K2Al2SeSTe2 (C2) by DFT (PBEsol) => electron effective mass 0.26 electron masses
CdInSbSe, (11-20) film, about 9 Å thick (on the ordered crystal's own axes) by DFT-LDA => electron affinity 4.15 eV
orthorhombic AlIr2Mg2 (Immm), (100) face, thickness t = 3.9 Å by optPBE-vdW => density of states within about 0.2 eV of the Fermi level 1.251 states/eV per atom
orthorhombic Cs2NiPo2 (Immm), (010) face, thickness t = 12.6 Å by r2SCAN+rVV10 => work function 3.42 eV
Hf2S (P63/mmc) by r2SCAN+SOC => density of states within about 0.2 eV of the Fermi level 0.408 states/eV per atom
monoclinic BiKP2Se6 (P2_1), neutral antisite bismuth on the selenium sublattice (site 5 of 6), supercell size: 40 atoms by DFT (PBEsol) => calculated gap between filled and empty levels 0.147 eV
trigonal Nb3Pt2Ti4 (P-3m1) by DFT (PBEsol) => density of states within about 0.4 eV of the Fermi level 0.721 states/eV per atom
trigonal Pd2Se3Sn (P-3m1) by r2SCAN meta-GGA => lattice constant a 7.587 Å, lattice constant c 5.112 Å, density 7.409 g/cm³, mean distance to the nearest neighbour 2.569 Å, shortest distance between two atoms 2.500 Å
YScCu (P31m), neutral Cu vacancy (3-fold site), 27-atom cell by BEEF-vdW => density of states within about 0.4 eV of the Fermi level 1.011 states/eV per atom
cubic KNa2P (Fm-3m) by SCAN+rVV10 (remark: doubtful: it includes the strain energy of another functional's geometry) => formation energy -0.42 eV per atom
monoclinic As3BiCe2Li6 (Cm) by DFT (PBEsol) => volume 19.0 Å³ per atom
Pd2Ag2Al (I4/mmm), neutral Pd vacancy, 25-atom cell by SCAN+rVV10 => density of states within about 0.4 eV of the Fermi level 0.272 states/eV per atom
hexagonal AsAuLa (P6_3/mmc) by SevenNet-l3i5 (machine-learned potential) (remark: doubtful: it relaxed to a cell whose proportions differ from the given one's by over 8%) => shear modulus (Hill average) 26.04 GPa, Young's modulus (Hill average) 69.54 GPa, elastic constant C11 135.7 GPa, elastic constant C12 76.55 GPa, elastic constant C13 45.26 GPa, elastic constant C33 74.80 GPa
Co5Te6, (10-11) film, about 11 Å thick by HSE06 hybrid DFT => calculated band gap 0.00 eV
tetragonal CaInMg (P4/nmm), (100) face, thickness t = 13.4 Å by rVV10 => calculated band gap 0.00 eV
rhombohedral CoNiSi3Ta (R3m), manganese substituting for cobalt, 1-in-4 replacement by optB88-vdW (remark: doubtful: it includes the strain energy of another functional's geometry) => substitution energy 0.63 eV
monoclinic AlGa3P2Sb2 (Pm) by M06-HF => calculated widest gap near the Fermi level 4.860 eV, calculated gap between filled and empty levels 4.860 eV
monoclinic AgNi3SbSn2 (Cm) by DFT-LDA (remark: doubtful: it includes the strain energy of another functional's geometry) => formation energy -0.05 eV per atom
TiPd3Zn2 (P4/mmm), (101) surface, 11.0 Å film by AM05 => density of states within about 0.2 eV of the Fermi level 0.659 states/eV per atom, spin polarisation near the Fermi level 3.44 %, largest spin moment on one atom 0.594 μB
monoclinic Cd4Hg3Te7 (C2), vanadium substituting for cadmium (site 3 of 4), 1-in-8 replacement by r2SCAN+D3(BJ)-ATM => net spin moment of the cell 2.944 μB, largest spin moment on one atom 2.606 μB
monoclinic Cd3Mg2STe4 (Cm) by r2SCAN meta-GGA => electron effective mass 0.15 electron masses
Mg5In2Ga (I4/mmm) by SOGGA (remark: doubtful: it includes the strain energy of another functional's geometry) => formation energy -0.09 eV per atom
monoclinic Al3Ba2GaSe8 (Pm) by DFT (PBEsol) => volume 28.2 Å³ per atom
monoclinic AgBO2 (C2/m), silicon substituting for boron, 1-in-8 replacement by LAK (remark: doubtful: it includes the strain energy of another functional's geometry) => substitution energy 0.93 eV